{"compound": "Ta3SnC4", "space_group": "No. 6", "method": "DFT (r2SCAN)", "mean distance from the Ta site to its first shell of neighbours [Å]": 2.172}
{"compound": "L-LiTa3O8", "method": "DFT (r2SCAN)", "mean distance from the Ta site to its first shell of neighbours [Å]": 1.986}
{"compound": "Ta9Ir", "space_group": "No. 12", "method": "DFT (PBEsol)", "mean distance from the Ta site to its first shell of neighbours [Å]": 2.961}
{"compound": "WTiTa2O8", "space_group": "No. 8", "method": "DFT (r2SCAN)", "mean distance from the Ta site to its first shell of neighbours [Å]": 2.039}
{"compound": "ordered TaTe1.25S0.75", "space_group": "No. 8", "method": "r²SCAN+rVV10", "mean distance from the Ta site to its first shell of neighbours [Å]": 2.646}
{"compound": "Ta3W2", "space_group": "No. 12", "method": "DFT (r2SCAN)", "mean distance from the Ta site to its first shell of neighbours [Å]": 2.956}